First-principles data

Within PBEsol, Pt at the Mo(110)/β-Si3N4(0001) coincidence interface (solute coverage 1 atom per 1.05 nm², 15:2 coincidence cell, 19.5° rotation, Si3N4 strained 3.6% and 1.5%) (remark: the same calculation in r2SCAN missed its lab check; an idealized interface, with no sites tried inside the Si3N4; the fracture surfaces are metastable) is found to have a free-surface minus interface segregation energy per solute atom (Rice-Wang, negative = embrittling), with the solute on the Mo fracture surface of 0.57 eV.
B impurity at the bcc-W Σ11(332)[1-10] STGB (one impurity atom per 0.94 nm²) was studied in PBEsol (remark: only its sign in r2SCAN was checked against measurements), where its Rice-Wang embrittlement energy per solute atom, signed negative for embrittlers and positive for cohesion enhancers, solute at its lowest-energy site on either fracture surface equals 0.44 eV.
interstitial C at the coincidence interface of C54 TiSi2(001) with N-terminated wurtzite AlN(000-1) (one solute atom per 0.79 nm², matched at 4:9 surface cells, rotated by 0.1°, AlN strained by 2.5% and 1.9%, with a the shortest axis and c the longest) was studied in RPBE (remark: the same calculation in r2SCAN missed its lab check; an idealized interface, with no sites tried inside the AlN; the fracture surfaces are metastable; the conductor would break within itself first), where its effect of solute on work of separation, per solute atom, Rice-Wang (positive = cohesion-enhancing, negative = embrittling), TiSi2-side fracture surface carrying the solute equals -0.17 eV.
Ru segregant at the Ta-terminated Ir(111)/WC-type TaN(0001) coincidence interface (solute coverage 1 atom per 1.02 nm², 16:13 coincidence cell, 13.9° rotation, TaN strained 2.7% and 2.7%) was studied in r2SCAN (remark: this method missed its lab check; an idealized interface, with no sites tried inside the TaN; the host has moments that may be an artifact; the conductor would break within itself first), where its free-surface minus interface segregation energy per solute atom (Rice-Wang, negative = embrittling), with the solute on the Ir fracture surface equals -0.15 eV and its segregation-induced change in ideal work of fracture per unit area, solute ending up on the Ir fracture surface equals -0.02 J m-2.